Task: estimate the r²SCAN result for Yb2AgAuIn4 in Amm2 (+3% uniaxial strain along [010]).
Answer: lattice constant a 7.383 Å, lattice constant b 4.739 Å, lattice constant c 10.79 Å, density 9.772 g/cm³, mean distance to the nearest neighbour 2.893 Å and shortest distance from Ag to its first shell of neighbours 2.825 Å